At the r²SCAN level, the 14 Ga atoms in non-crystalline In–Ga–Zn oxide with [In]:[Ga]:[Zn] = 2:1:2 (sample 7, generated by quenching, no defect introduced) (remark: not checked against measurements; a learned potential made the glass) shows an initial-state ΔBE(Ga 1s), avg. of the 7 atoms bonded to 4 O vs. avg. of all Ga of -0.01 eV and an initial-state ΔBE(Ga 1s), avg. of the 7 atoms bonded to 5 O vs. avg. of all Ga of 0.01 eV.